Computed values

- YAsTe$_{3}$ in P2$_{1}$/m, (001)-oriented surface: r2SCAN+rVV10 surface energy 0.14 J/m²
- Ag$_{2}$CdSnSe$_{3}$S in Cm, (111)-oriented surface: r2SCAN surface energy 0.38 J/m²
- ScPt2B in P6222, (10-11) surface: r2SCAN surface energy 1.91 J/m²
- Rh2Pt5 in C2/m, (310) surface: r2SCAN surface energy 2.15 J/m²
- Nb$_{10}$C$_{7}$ in C2/m, (130)-oriented surface: r2SCAN surface energy 2.68 J/m²
- BaAu2Zn2 in P4/nmm, (112) surface: r2SCAN+rVV10 surface energy 0.85 J/m²
- La$_{5}$RuTe$_{4}$ in I4/m, (310)-oriented surface: r2SCAN surface energy 0.45 J/m²
- Tl2CdGeTe4 in I-42m, (100) surface: r2SCAN surface energy 0.18 J/m²
- Ta3MnFe8 in R3m, (01-12) surface: r2SCAN surface energy 2.80 J/m²
- Ca$_{3}$Al$_{2}$As$_{4}$ in C2/c, (10$\bar{1}$)-oriented surface: r2SCAN surface energy 0.57 J/m²
- Mg24HgZn4Ni3O32 in I4/mmm, (100) surface: r2SCAN+U surface energy 0.98 J/m²
- Ta$_{3}$Si in P4$_{2}$/n, (110)-oriented surface: PBEsol surface energy 2.52 J/m²
- SrAl$_{4}$ in I4/mmm, (110)-oriented surface: r2SCAN+rVV10 surface energy 1.05 J/m²
- MnFe$_{4}$Ga in P$\bar{1}$, (1$\bar{1}$1)-oriented surface: r2SCAN surface energy 2.15 J/m²
- Fe$_{8}$Co$_{2}$Ga in C2/m, (40$\bar{1}$)-oriented surface: r2SCAN surface energy 2.46 J/m²
- SrZrO$_{3}$ in Pnma, (121)-oriented surface: r2SCAN+rVV10 surface energy 1.52 J/m²